DFT results

Compound; Space group; System; Functional; Remark; Result
K2TeS2; Cmc21; -; HISS; -; incompressibility 19 GPa
CsRbAuBi; Ama2; on the lattice of CsKAuBi; evGW0@PBEsol; -; theoretical energy gap 1.7 eV
MgCd2ZnO4; R3m; +1.8% shear strain between [0001] and [11-20]; r2SCAN; -; "total energy per atom referenced to zero strain 0.187 meV/atom; shearing stress 0.240 GPa"
CGeSi6; Cm; -; HISS; doubtful; theoretical energy gap 0.3 eV